r2SCAN gives orthorhombic SrAgZn$_2$Sn (Imm2) an elastic stiffness C12 of 17.7 GPa.
r2SCAN+rVV10 with HSE06 band edges gives single-layer BiOI in contact with NbN(100) (remark: this method failed a lab check: a barrier's change between two contacts, against spectra) a Φ$_{Bn}$ of -0.882 eV.
r2SCAN gives monoclinic FeTi$_4$S$_8$ (C2/m) a pressure dependence ∂ν$_i$/∂P of the highest-frequency vibration of 4.5 cm-1/GPa and a mode gamma of the highest-energy phonon of 0.67.
r2SCAN with spin–orbit coupling predicts that tetragonal CrN (I4/m) has a Cr orbital moment for magnetization along the a axis of -0.011 μ_B.
r2SCAN predicts that hexagonal Mg$_3$RhIr$_2$Ga$_3$ (P$\bar{6}$2m) has a rhodium electric field gradient (V$_{zz}$) of 0.95 ×10²¹ V/m².
r2SCAN with spin–orbit coupling gives tetragonal TiVPt$_2$ (P4/mmm) a magnetocrystalline anisotropy energy per unit volume of 0.47 MJ/m³ and an E$_{MCA}$ of 0.17 meV per magnetic atom.
r2SCAN with spin–orbit coupling predicts that orthorhombic TiCo$_2$Sn$_2$ (Pmmn) has a magnetocrystalline anisotropy energy per unit volume of 0.0006 MJ/m³ and an E$_{MCA}$ of 0.0003 meV per magnetic atom.
r2SCAN with HSE06 band edges predicts that Al on Si's site in Ca5Si2O8(CO3) (P21/c) (site 4e at 0.44 0.22 0.37, in the growth that favours it most) (remark: further charges may be stable) has a defect formation energy at mid-gap of -0.49 eV.
r2SCAN gives PtRuO4 (Cmmm) a Néel temperature of 177 K, a mean-field ordering temperature of 378 K, a θ$_{CW}$ of -307 K, a spin-wave bandwidth of 140 meV, a maximum spin-wave velocity of 62 km s⁻¹ and a magnon velocity (minimum) of 3.3 km s⁻¹.
r2SCAN+rVV10 shifted to the HSE06 gap gives C₁₀H₁₈AgN₃O₆ (P1̄) a direct absorption onset at α = 10 μm⁻¹ of 2.57 eV and a direct contribution to the absorption coefficient at 589 nm of 7.6 per μm.
r2SCAN with HSE06 band edges gives a missing vanadium atom (Va$_{V}$) in tetragonal scheelite BiVO$_4$ a (2+/1−) transition level above the valence band of 1.27 eV and a (2+/1−) transition level below the conduction band of 2.01 eV.
r2SCAN with HSE06 band edges predicts that Nb on W's site in Cu2WO4 (P-1) (site 2i at 0.35 0.64 0.77) (remark: further charges may be stable) has a (0/1−) acceptor level above the valence band of 0.59 eV and a (0/1−) acceptor level below the conduction band of 1.75 eV.
r2SCAN+rVV10 with HSE06 band edges gives Cl on Te's site in zinc-blende CdTe (F-43m) (in the growth that favours it most) (remark: further charges may be stable) an E$_{form}$ at the VBM (q = -1) of 2.91 eV.
r2SCAN+rVV10 predicts that NaF(110) covered by Sb(0001) has an equilibrium interface separation d$_{eq}$ of 2.84 Å.
r2SCAN with spin–orbit coupling gives Ru4Al3B2 (P4/mmm) (remark: The undoped crystal's own electrons and holes change the coefficient by 10 μV/K or more up to 10²¹ per cm³ at 300 K, up to 10²¹ at 600 K and up to 10²¹ at 900 K, and the second set's often at heavier doping and lower temperature too. Those values hang on the overlap, and on giving electrons and holes the same relaxation time. r2SCAN can close a real gap. HSE06 gives these bands no gap) a thermoelectric power of the undoped crystal at 300 K with density-of-states scattering of -1 μV/K and a thermoelectric power of the undoped crystal at 600 K with density-of-states scattering of -8 μV/K.
r2SCAN predicts that the 197Au Mössbauer parameters of tetragonal TiV$_2$Au (P4$_2$/mmc) has a gold quadrupole splitting Δ of -0.31 mm/s, a gold electric field gradient (V$_{zz}$) of -2.72 ×10²¹ V/m² and a η of the EFG at Au of 0.71.
r2SCAN predicts that the 197Au Mössbauer parameters of tetragonal Sr$_2$Ag$_2$Au$_4$Al (I4/mmm) has a gold quadrupole splitting Δ of -1.80 mm/s, a gold electric field gradient (V$_{zz}$) of -17.0 ×10²¹ V/m² and a η of the EFG at Au of 0.04.
r2SCAN with spin–orbit coupling predicts that tetragonal Ti$_2$FePt$_9$ (P4/mmm) has a magnetocrystalline anisotropy energy per unit volume of 0.22 MJ/m³ and an E$_{MCA}$ of 0.25 meV per magnetic atom.
r2SCAN with spin–orbit coupling predicts that tetragonal ThCo$_2$Si$_2$ (I4/mmm) has a magnetocrystalline anisotropy energy per unit volume of -3.35 MJ/m³ and an E$_{MCA}$ of -0.82 meV per magnetic atom.
r2SCAN with HSE06 band edges predicts that As on Ge's site in Sr3GeO5 (P4/ncc) (in the growth that favours it most) has an E$_{form}$ at the VBM (q = 0) of 1.44 eV.
r2SCAN+rVV10 gives ZnGa$_2$O$_4$(100) on a Cu$_2$ZnGeTe$_4$(001) substrate a work of separation of 0.97 J/m2 and a shortest nearest-neighbour distance across the interface of 1.94 Å.
r2SCAN predicts that tetragonal TiFe$_2$Ir (P4/mmm) has a η of the EFG at Fe of 0.14.
r2SCAN gives monoclinic Nd(OH)$_2$Cl (P2$_1$/m) a polaronic hole mass of 4.6 m₀.
HSE06 gives the vacancy-K pair (V$_{O}$–K$_{Sn}$) in α-SnO (remark: at or just beyond a band edge in HSE06) a (1+/1−) transition level below the conduction band of 0.00 eV.
r2SCAN+rVV10 predicts that NbAs(001) on a Pt$_2$Ge(10$\bar{1}$1) substrate (remark: the work of separation and contact potential missed their lab checks) has a work of separation of 2.44 J/m2 and a contact potential difference Φ(film) − Φ(substrate) of -0.68 eV.
r2SCAN with HSE06 band edges gives a Mg atom occupying a Ga lattice site (Mg$_{Ga}$) in tetragonal SrLaGaO$_4$ (I4mm) (in the growth that favours it most) a defect formation energy at mid-gap of -0.34 eV.
r2SCAN gives KNa2HgF8 (P2/m) an electron density-of-states effective mass of 33 m₀, an effective density of states in the conduction band at 300 K of 4.8e+21 cm^-3, a separation between the lowest conduction band and the next one of the same spin of 0.02 eV, a valence band DOS mass of 28 m₀, an effective density of states in the valence band at 300 K of 3.7e+21 cm^-3 and a VB1–VB2 splitting in the spin channel of the VBM of 0.03 eV.
r2SCAN predicts that Ca3N2 (Ia-3) (at 300 K) has a Γ$_{4ph}$ as a percentage of Γ$_{total}$ for heat-carrying phonons of 3 and a 100 × κ$_C$/(κ$_P$ + κ$_C$) of 12.
r2SCAN+rVV10 shifted to the HSE06 gap predicts that triclinic C$_{26}$H$_8$F$_2$N$_4$S$_4$ (P$\bar{1}$) has a direct absorption onset at α = 10 μm⁻¹ of 1.21 eV and a direct contribution to the absorption coefficient at 589 nm of 24 per μm.
r2SCAN gives the 197Au Mössbauer parameters of tetragonal Au$_4$Zn$_4$Sn (I4/m) a gold quadrupole splitting Δ of 0.58 mm/s, a gold electric field gradient (V$_{zz}$) of 5.06 ×10²¹ V/m² and a η of the EFG at Au of 0.72.
r2SCAN gives tetragonal ScTiAg (P4/nmm) a Néel temperature of 110 K, a mean-field ordering temperature of 230 K, a θ$_{CW}$ of 98 K, a spin-wave bandwidth of 203 meV and a maximum spin-wave velocity of 73 km s⁻¹.
r2SCAN gives PdV4S8 (I-4m2) a density of states at the Fermi energy of 0.19 per eV per atom and an unrenormalized Sommerfeld coefficient γ$_0$ of 5.7 mJ/(mol K²).